At the PET-MAD-S 1.6+D3(BJ) (machine-learned potential) level, a two-dimensional crystal of CdCl2 (space group #166) (number of layers: 1) shows a cleavage energy of 0.22 J/m². According to SevenNet-0 (machine-learned potential), Al-site Pb (site 1 of 2) in InAl2P3 (space group #146) (1 in every 16 substituted) has a substitution energy of 2.24 eV.